Computed values

rev-vdW-DF2 run on atomic F adsorbed on Si-terminated C54-TiSi2(111) precovered with 15.4 F per nm², slab cell with a surface area of 1.36 nm² (remark: the surface itself rearranges; the layer rearranges into a lower form than its reference; an adsorbed state may be short-lived; the layer has a lower arrangement that the search missed; may include a further rebuilding of the surface) finished: shortest adsorbate-to-substrate F–Si bond distance = 1.68 Å, shortest adsorbate-to-substrate F–Ti bond distance = 2.22 Å